Calculated properties

formula, system, method, remark, solution energy with α-cristobalite consumed and monoclinic HfO2 released [eV per Si], doping-induced shift of the dopant-side vacuum level relative to the far-side vacuum level [eV]
a free-standing (001) film of 6 cation layers cut from monoclinic (P21/c) HfO2, "2×1 cell, bare, doped with 1 Si for Hf per 53 Å² cell, dopants in the outermost cation layer", PBEsol on r2SCAN+rVV10 geometries, not checked against measurements; includes a lasting rearrangement of the host, -0.440, 0.76
a free-standing (-111) film of 6 cation layers cut from monoclinic (P21/c) Hf0.5Zr0.5O2, "Hf and Zr in alternate planes, bare, doped with 1 Si for Hf per 44 Å² cell, dopants in the outermost cation layer", r2SCAN on r2SCAN+rVV10 geometries, not checked against measurements, 1.040, 0.73